Simulation summary

S substituting for Sc at the Σ5 (210)[001] symmetric tilt grain boundary in L1_2-Al3Sc, most stable site, one solute atom per 1.12 nm²
functional: DFT (r2SCAN)
closest S-Al separation at the solute atom: 2.53 angstrom
closest S-Sc separation at the solute atom: 2.77 angstrom
Bader charge of the S solute: -1.80 e
Voronoi volume of the S solute: 17.2 Å^3

S substituting for Al at the Σ3 (111)[1-10] symmetric tilt grain boundary in RhAl with the CsCl structure, most stable site, one solute atom per 0.61 nm²
functional: DFT (r2SCAN)
closest S-Al separation at the solute atom: 2.27 angstrom
closest S-Rh separation at the solute atom: 2.30 angstrom
Voronoi volume of the S solute: 14.1 Å^3